Computed values

At the r2SCAN level, a complex of a F interstitial defect and a substitutional As impurity (Fᵢ–As_Ge) in diamond-cubic Ge (at the measured lattice, charge 0, C3v symmetry) (remark: the cell may be too small) shows a smallest bond length r(F–Ge) at the defect centre (64-site cell, one-point Brillouin-zone sampling) of 1.999 Å and a total spin moment m_spin of 0 μB.